Calculated properties

Compound; Functional; Remark; ΔEr (each adsorbed species calculated separately) [eV]
surface reaction Rh(CH₃CH(CH₂)CH₃)(PF₃)₂(ads) → Rh(PF₃)₂(ads) + CH₃CH(CH₂)CH₃(ads) on RhAl(110) with mixed Al/Rh termination; r²SCAN+rVV10//rev-vdW-DF2; this method puts whole depositions too far uphill; -0.44